Formula & Symmetry & Case & Functional & Remark & Result & experiment \\
\hline
Nb$_{3}$TiS$_{6}$ & P6$_{3}$22 & wavelength: 920, thickness: 10 & DFT-r2SCAN & only rough, in a semimetal & intermediate-to-maximum principal plasma frequency ratio 0.96 & - \\
Y$_{8}$C$_{3}$OS$_{4}$ & R-3m & - & DFT-r2SCAN & - & E$_{f}$ -1.9 eV/atom & - \\
Ta2NbMoTe8 & Pm & - & vdW-DF3-opt2 & - & E$_{f}$ -0.3 eV/atom & - \\
Mg2HgCdSe4 & I-42m & - & Boltzmann equation in r2SCAN+rVV10 & - & ratio of coherence conductivity κ$_{c}$ to total lattice thermal conductivity κ$_{L}$ at 300 K (BTE with the r2SCAN functional) 5.80 %; r2SCAN+rVV10 anisotropy ratio (max/min) of the lattice thermal conductivity at 300 K 1.72; vdW-corrected r2SCAN phonon thermal conductivity κ$_{ph}$ in the direction of poorest heat conduction at 300 K 1.28 W/(m K); mean phonon Γ/ω (r2SCAN+vdW, 300 K) 2.5 %; κ$_{l}$,avg (300 K, phonon BTE, r2SCAN) 1.90 W/(m K) & - \\
ordered Hf$_{0.75}$Ti$_{0.25}$O$_{2}$ & I-42m & - & the RPA on the rivals' mixture (on r2SCAN's orbitals) & - & energy above the mixture of competing phases (RPA) 38 meV/atom & - \\
ordered Sn$_{0.75}$Si$_{0.25}$O$_{2}$ & Immm & - & DFT-HSE06 & - & theoretical E$_{g}$ (direct) 3.37 eV & - \\
cubic CdS & F-43m & - & DFT-r2SCAN & - & density ρ 4.73 g/cm3; E$_{hull}$ (compound itself excluded from the hull) -415 meV/atom; E$_{coh}$ per atom 2.81 eV/atom & density 4.82 g/cm³ (cubic); CdS (P63mc): cohesive energy 2.84 eV per atom (heats of formation) \\
CdCa$_{2}$Sb$_{2}$ & Pnma & - & Boltzmann equation in r2SCAN+rVV10 & - & ratio of coherence conductivity κ$_{c}$ to total lattice thermal conductivity κ$_{L}$ at 300 K (BTE with the r2SCAN functional) 22.00 %; ratio of κ$_{L}$ in the most conductive direction to that in the least conductive at 300 K (Boltzmann transport, r²SCAN) 1.69; lowest directional κ$_{L}$ at 300 K (r2SCAN, phonon BTE) 0.57 W/(m K); average phonon linewidth-to-frequency ratio at 300 K from the Boltzmann transport equation with r2SCAN 6.00 %; κ$_{l}$,avg (300 K, phonon BTE, r2SCAN) 0.73 W/(m K) & - \\
brownmillerite In$_{2}$Sr$_{2}$O$_{5}$ & - & - & Boltzmann equation in r2SCAN & - & ratio of coherence conductivity κ$_{c}$ to total lattice thermal conductivity κ$_{L}$ at 300 K (BTE with the r2SCAN functional) 18.57 %; κ$_{L}$,max/κ$_{L}$,min (r2SCAN, 300 K) 1.1; smallest principal value of the lattice thermal conductivity tensor at 300 K calculated with the r²SCAN functional 2.37 W/(m K); mean fractional phonon linewidth ⟨Γ/ω⟩ at T = 300 K from r²SCAN 4.1 %; κ$_{l}$,avg (300 K, phonon BTE, r2SCAN) 2.49 W/(m K) & - \\
Mn3Fe13 & Amm2 & (111) surface & DFT-r2SCAN & - & specific surface energy 2.2 J/m2 & - \\
SnIn$_{2}$Te & I-42d & - & Boltzmann equation in r2SCAN & - & ratio of coherence conductivity κ$_{c}$ to total lattice thermal conductivity κ$_{L}$ at 300 K (BTE with the r2SCAN functional) 2.15 %; mean fractional phonon linewidth ⟨Γ/ω⟩ at T = 300 K from r²SCAN 1.9 % & - \\
GaNb$_{3}$Si & Cmmm & - & DFT-r2SCAN & - & density ρ 7.67 g/cm3; E$_{hull}$ (compound itself excluded from the hull) 2 meV/atom; E$_{coh}$ per atom 5.97 eV/atom; Fermi-level density of states 0.35 per eV per atom & - \\
AuRh$_{5}$Mg$_{6}$ & Cmmm & - & DFT-r2SCAN & - & atomic volume 15 Å³ per atom & - \\
La$_{4}$P$_{3}$Br & R-3m & - & DFT-r2SCAN & - & shear modulus 37 GPa; Young's modulus of elasticity 92 GPa & - \\
CaSeO$_{4}$ & Pbcn & - & DFT-HSE06 & - & theoretical bandgap energy 4.2 eV & - \\
Mo$_{4}$VSi$_{3}$ & I4/mcm & - & DFT-r2SCAN & - & shear modulus 134 GPa; Young's modulus of elasticity 340 GPa & - \\